compound  space group  case  method  remark  ²⁵Mg A-tensor eigenvalue closest to zero [MHz]  ²⁵Mg A-tensor eigenvalue ranked second by absolute value [MHz]  largest-magnitude ²⁵Mg A-tensor eigenvalue [MHz]
corundum (aluminium oxide)  -  Mg_Al-Si_Al pair, charge -1, spin 1/2, about C1 symmetry, nucleus: Mg with 6 O at 1.94 to 2.09 Å, part of the defect, 3.11 Å from the atom with the most spin  hybrid DFT (HSE06)  this charge is never the stable one; the isotropic part lacks core polarization  -0.14  -0.23  -0.45
MgO  Fm-3m  Ti on Mg's site next to a vacancy of O, charge -1, spin 3/2, about C4v symmetry, nucleus: Mg with 5 O at 2.12 to 2.13 Å, 3.92 Å from the atom with the most spin  hybrid DFT (HSE06)  the isotropic part lacks core polarization  5.17  5.17  5.70